Simulation summary

| Crystal | Symmetry | System | Method | Remark | Highest-frequency Γ mode without LO–TO splitting [1/cm] |
|---|---|---|---|---|---|
| K$_2$MnCl$_4$Br$_2$ | I4/mmm | - | HSE06 | without LO-TO splitting | 358 |
| LuTaS$_4$ | C2/c | +1.5% uniaxial strain parallel to [001] | HSE12+SOC | without LO-TO splitting | 446 |
| Nb$_{11}$Os | Immm | at p = 12 GPa | r2SCAN | without LO-TO splitting | 260 |
| VWMo2Si8 | P4/mmm | - | HISS | without LO-TO splitting | 468 |